Simulation summary

Formula	Symmetry	System	Method	Result	lab value
monoclinic K2ThO3	C2/c	-	r2SCAN+rVV10	D_calc 5.42 g/cm^3; decomposition energy (negative if stable) -84 meV per atom; cohesive energy per atom 5.62 eV per atom	density = 5.4 g/cm³ (monoclinic, Li2TiO3 type, experimental density)
triclinic Ga7Ta8ReF48	P1	-	DFT-r2SCAN	formation enthalpy -2.97 eV per atom	-
orthorhombic NdFeO3	-	-	r2SCAN+U, without spin-orbit coupling, at 300 K	electron density-of-states effective mass 4.07 mₑ; hole DOS mass 2.02 mₑ	-
tetragonal Ba8AgTa7O16N8	P4mm	-	DFT-r2SCAN	maximum local moment m_max 1.48 μ_B; μ_0M 0.08 T	-
monoclinic Sc3MoN4	P2/c	-	DFT-r2SCAN	maximum local moment m_max 0.93 μ_B; μ_0M 0.00 T; magnetic energy difference ΔE = E_other − E_FM (lowest-energy other order) -109 meV per magnetic atom	-
cubic TiCu3 (112)	Fm-3m	-	r2SCAN+rVV10	E_vac − E_F 4.34 eV	-
rhombohedral YInTe2	R-3m	-	HSEsol	volume per atom 32.7 Å3/atom	-
hexagonal Hf5Si3	P63/mcm	compare: mixture	RPBE	electronic band gap from the Hammer–Hansen–Nørskov (RPBE) functional 0.00 eV	-